DFT results

RbMgTlF4 (#107), (001) in-plane biaxial strain of +1.2% / HSE06 / calculated electronic band gap 5.44 eV
CaAuAg3 (#107) / HSE06 (remark: without LO-TO splitting) / ω_max(Γ) 165 1/cm
Sc3Ag2Ir (#164) / LDA / bulk modulus B 128 GPa
Sr2ZnCuO4 (Amm2) / SevenNet-0 (machine-learned potential) / average volume per atom 14.1 A^3/atom